First-principles data

ordered Zr0.5Ti0.5N in R-3m, neutral Zr on the Ti site (ZrTi), 28-atom cell, chemical potentials of the pure elements by GGA-PBE → formation energy 0.06 eV
MgHfB4 in Pmmm, neutral H interstitial defect (H_i), 24-atom cell, chemical potentials of the pure elements by PW91 (remark: doubtful: it includes the strain energy of another functional's geometry) → formation energy 1.11 eV
Ga3PAs2 in Imm2, neutral P interstitial, 30-atom cell, from the pure elements by PET-OMat-S (machine-learned potential) → formation energy 2.80 eV
Hf2ZrTiO8 in I-4, neutral O-site vacancy (VO) (4-fold site), 24-atom cell, chemical potentials of the pure elements by MACE-MPA-0 (machine-learned potential) → formation energy 5.22 eV
LiGaSiO4 in C2/m, neutral H interstitial defect (H_i), 28-atom cell, chemical potentials of the pure elements by GGA-PBEsol → formation energy 2.28 eV
ZnO in P42/mnm, neutral Zn interstitial, under +3% of biaxial strain in the (001) plane, 32-atom cell, O-rich by PBE+D3 (remark: doubtful: it includes the strain energy of another functional's geometry) → formation energy 5.27 eV
antiperovskite Ti3TlN, neutral N-site vacancy (VN), 35-atom cell, chemical potentials of the pure elements by GGA-PBE → formation energy 3.73 eV
Pd4Al3Si in R3, neutral Al on the Si site (AlSi), 32-atom cell, chemical potentials of the pure elements by GGA-PBE → formation energy -1.05 eV
ordered In0.5Ga0.5As in P1, neutral H interstitial defect (H_i), 24-atom cell, chemical potentials of the pure elements by PBE+D3(BJ) (remark: doubtful: it includes the strain energy of another functional's geometry) → formation energy 1.43 eV
HfSiC2 in R3m, neutral Si-on-C antisite (next to 3 Hf and 1 Si), 28-atom cell, from the pure elements by PET-OMAD-S+D3(BJ) (machine-learned potential) (remark: doubtful: a label or description may not fit the structure that was computed) → formation energy 0.45 eV
AlBN2 in P3m1, neutral B on the Al site (BAl) (site 2 of 2), 32-atom supercell, -2% in-plane biaxial strain, (0001)-oriented in the ordered crystal's frame, pure-element reservoirs by PBEsol+D3(BJ) → formation energy -0.45 eV
InGaAl2N4 in P-42m, neutral N self-interstitial (N_i), 64-atom cell, chemical potentials of the pure elements by r²SCAN → formation energy 3.85 eV
Ta2CoNiSi2 in R3m, neutral Ni on the Si site (NiSi) (next to 3 Co and 1 Ni), 24-atom cell, chemical potentials of the pure elements by GGA-PBE (remark: doubtful: it includes the strain energy of another functional's geometry) → formation energy 0.12 eV
InGa2As3 in Cm, neutral In vacancy, 30-atom cell, from the pure elements by LDA (remark: doubtful) → formation energy 3.04 eV
fluorite-type PtAl2 in Fm-3m, neutral Pt vacancy, 48-atom cell, Al-rich by LDA (remark: doubtful: it includes the strain energy of another functional's geometry) → formation energy 0.96 eV
r-BN, neutral B-site vacancy (VB), supercell of 32 atoms, under boron-rich conditions by SevenNet-0 (machine-learned potential) (remark: doubtful: it includes the strain energy of another functional's geometry) → formation energy 9.70 eV
LiGaTe2 in R3m, neutral Te vacancy (next to 3 Ga and 1 Li), 28-atom cell, from the pure elements by LDA (remark: doubtful: it includes the strain energy of another functional's geometry) → formation energy 3.15 eV
Si2GeSn in P3m1, neutral Sn-on-Si antisite (next to 3 Ge and 1 Si), 32-atom cell, from the pure elements by PET-OMAD-S (machine-learned potential) → formation energy 0.12 eV
AuGa2 in Fm-3m, neutral H interstitial, 24-atom cell, Ga-rich by GGA-PBEsol → formation energy 0.86 eV
YSc2In2N5 in C2/m, neutral Sc on the In site (ScIn), 30-atom cell, chemical potentials of the pure elements by GGA-PBE (remark: doubtful: it includes the strain energy of another functional's geometry) → formation energy -4.42 eV
MgCdSSe in Pmm2, neutral Mg vacancy (site 1 of 3), 24-atom cell, from the pure elements by MACE-MPA-0 (machine-learned potential) → formation energy 4.10 eV
ordered Hf0.75Zr0.25O2 in P1, neutral O-site vacancy (VO) (site 2 of 8), 24-atom cell, chemical potentials of the pure elements by LDA (remark: doubtful: it includes the strain energy of another functional's geometry) → formation energy 7.08 eV
WMo3S6Se2 in P3m1, neutral S-site vacancy (VS) (site 5 of 6), 36-atom cell, chemical potentials of the pure elements by PBE+D3(BJ) → formation energy 3.32 eV
ordered GaP0.5Sb0.5 in P-4m2, neutral P on the Ga site (PGa), 32-atom cell, chemical potentials of the pure elements by GGA-PBE → formation energy 1.68 eV
ordered GaSe0.5S0.5 in P-3m1, neutral Li interstitial defect (Li_i), 48-atom cell, chemical potentials of the pure elements by PET-OMat-S+D3(BJ) (machine-learned potential) → formation energy -1.03 eV
HfZrS2Te2 in Pm, neutral Zr-on-Hf antisite (site 2 of 2), 24-atom cell, from the pure elements by PBE+D3(BJ) → formation energy -0.09 eV
Ga2AlP3 in P3m1, neutral P-site vacancy (VP) (next to 3 Al and 1 Ga), 24-atom cell, chemical potentials of the pure elements by LDA (remark: doubtful: it includes the strain energy of another functional's geometry) → formation energy 4.19 eV
ordered TiSi0.75Ge0.25 in P2/m, neutral Si-site vacancy (VSi) (site 1 of 3), 32-atom cell, chemical potentials of the pure elements by LDA (remark: doubtful: it includes the strain energy of another functional's geometry) → formation energy 2.41 eV
Hf3N4 in I-43d, neutral Cu interstitial defect (Cu_i), supercell of 28 atoms, under nitrogen-rich conditions by MACE-MPA-0 (machine-learned potential) → formation energy 1.54 eV
ScAl2N3 in P-3m1, neutral Al on the Sc site (AlSc), 36-atom cell, chemical potentials of the pure elements by LDA (remark: doubtful: it includes the strain energy of another functional's geometry) → formation energy 1.10 eV
ordered CdS0.5Se0.5 in P3m1, neutral Cd-site vacancy (VCd) (next to 4 S), 32-atom cell, chemical potentials of the pure elements by MACE-MPA-0 (machine-learned potential) → formation energy 2.59 eV
rock-salt HfC, neutral H interstitial defect (H_i), supercell of 32 atoms, under hafnium-rich conditions by LDA (remark: doubtful: it includes the strain energy of another functional's geometry) → formation energy 0.40 eV